| Crystal | Space group | System | Method | Remark | Result |
|---|---|---|---|---|---|
| Cu2Ga2Se3S | C2 | Cu vacancy, in the growth that favours it most | r2SCAN with HSE06 band edges | - | formation energy with Fermi level in mid gap -0.28 eV |
| Pb0.364Mg0.636S | Fm-3m | random alloy | r2SCAN+rVV10 | - | volume 21 Å³ per atom |
| Y4N2S3 | Pnnm | Mg on Y's site, site 4g at 0.21 0.44 0 | DFT-HSE06 | further charges may be stable | transition level above valence band (+2/+1) 0.98 eV; transition level below conduction band (+2/+1) 1.15 eV; transition level above valence band (+1/-1) 1.01 eV; transition level below conduction band (+1/-1) 1.11 eV |
| tetragonal Mn2Sb | P4/nmm, tetragonal | neutral manganese vacancy defect, Wyckoff position 2a at (0.75, 0.25, 0), Mn-rich limit | DFT-r2SCAN | - | defect formation energy 0.2 eV |
| monoclinic Ga2Si2O7 | P21/c, monoclinic | phosphorus dopant on a silicon site | r2SCAN with HSE06 band edges | - | zero phonon line (hole capture at charge 0) 5.11 eV; relaxation energy (hole capture at charge 0) 1.99 eV; mean phonon energy (hole capture at charge 0) 58 meV; lower bound on the Huang Rhys factor (hole capture at charge 0) 34.3; classical barrier to nonradiative capture (hole capture at charge 0) 1.22 eV; emission peak if radiative (hole capture at charge 0) 3.12 eV |
| tetragonal LaCuOS | P4/nmm, tetragonal | lanthanum-on-copper antisite defect, in the growth environment that most promotes this defect | r2SCAN with HSE06 band edges | further charges may be stable | formation energy with Fermi level at valence band top (charge -1) 8.72 eV |
| orthorhombic SrLaCuSe3 | Cmcm, orthorhombic | (1 3 0) surface plane, outermost layer Cu, subsurface SrSe | r2SCAN+rVV10 | - | surface energy 0.6 J/m² |
| 2H-MoS2 | - | rhodium dopant on a molybdenum site, in the growth environment that most promotes this defect | r2SCAN+rVV10 with HSE06 band edges | - | formation energy with Fermi level at valence band top (charge +1) 2.51 eV; formation energy with Fermi level at valence band top (charge 0) 2.86 eV; formation energy with Fermi level at valence band top (charge -1) 3.63 eV; formation energy with Fermi level at valence band top (charge -2) 5.03 eV; formation energy with Fermi level at valence band top (charge -3) 6.91 eV |
| rhombohedral Bi2Se2S | R-3m, rhombohedral | (0001) surface plane, outermost layer Se, subsurface Bi, from the bulk band edges | r2SCAN+rVV10 | - | electron affinity 5.1 eV |
| orthorhombic ZnScInS4 | Imma, orthorhombic | (0 0 1) surface plane, outermost layer a half layer of Zn, subsurface Sc2S4, from the bulk band edges | DFT-r2SCAN | - | ionization potential 6.2 eV |
| hexagonal CaZnOS | P63mc, hexagonal | oxygen vacancy defect, in the growth environment that most promotes this defect | r2SCAN with HSE06 band edges | further charges may be stable | formation energy with Fermi level in mid gap 1.64 eV |
| orthorhombic Y6Co2Ga | Immm, orthorhombic | (1 0 0) surface plane, outermost layer Y, subsurface Y and Y2Co2Ga | DFT-r2SCAN | - | tensile surface stress averaged over directions 0.4 N/m |